Simulation summary

θ-Al₂O₃, complex formed by the O vacancy and the Al vacancy (V_O–V_Al), charge +1, spin 1, on the Al site with 4 O at a mean 1.77 Å and the O site with 3 Al at a mean 1.83 Å, about C1 symmetry, nucleus: Al with 6 O at 1.85 to 1.99 Å, 1.89 Å from the atom with the most spin, mean of 2 alike by DD-PBE0 on HSE06 geometries (remark: the isotropic part lacks core polarization) -> isotropic ²⁷Al hyperfine coupling a -12.2 MHz, axial ²⁷Al hyperfine coupling b (A∥ = a + 2b) 0.59 MHz
wurtzite AlN [P6₃mc, #186], P-for-Al substitution (P_Al), charge -3, spin 1/2, about C1 symmetry, nucleus: Al with 4 N at 1.86 to 1.96 Å and 1 P at 2.43 Å, 2.43 Å from the atom with the most spin by DFT-HSE06 (remark: this charge is never the stable one; the isotropic part lacks core polarization) -> isotropic ²⁷Al hyperfine coupling a 29.1 MHz, axial ²⁷Al hyperfine coupling b (A∥ = a + 2b) 9.00 MHz